DFT results

Formula, Symmetry, System, Method, Surface energy [J/m²]
Hf2C, Fd-3m, (100) surface, r²SCAN, 2.03
Lu3Ag2Zn2, I4/mmm, (112) surface, r²SCAN, 1.35
SrSiP2, I-42d, (110) surface, r²SCAN, 0.65
NiCu2Si, F-43m, "(311) slab, no spin", r²SCAN, 1.68